First-principles data

Within r2SCAN, YZrAu6 (space group Pmm2, No. 25) is found to have a colour CIELAB (L*) of 77, a colour CIELAB (a*) of -1, a colour CIELAB (b*) of 9 and a colour CIELAB (C*) of 9.
Within r2SCAN shifted to the HSE06 gap, PbAs2O4 (space group P21/c) is found to have an onset of direct absorption at 1 per μm of 4.32 eV, a computed onset above band gap of 0.35 eV, an onset of direct absorption at 10 per μm of 4.78 eV, a direct absorption at 589 nm of 0.00 per μm and an efficiency of an ideal solar cell 0.5 μm thick by direct absorption of 0.0 %.